HSE06 gives magnesium incorporated on the hafnium sublattice complexed with magnesium incorporated on the hafnium sublattice in m-hafnia (in its lowest form at each charge) (remark: not checked against measurements) a change in formation energy at a hydrostatic volume change of -1.5% (charge -2, Fermi level at the valence band top) of 20 meV, a change in formation energy at a hydrostatic volume change of +1.5% (charge -2, Fermi level at the valence band top) of 22 meV, a change in formation energy at -2% biaxial strain in the (001) plane (charge -2, Fermi level at the valence band top) of 84 meV, a change in formation energy at +2% biaxial strain in the (001) plane (charge -2, Fermi level at the valence band top) of -114 meV, a change in formation energy at -1% strain under uniaxial stress along [100] (charge -2, Fermi level at the valence band top) of 94 meV and a change in formation energy at +1% strain under uniaxial stress along [100] (charge -2, Fermi level at the valence band top) of -90 meV.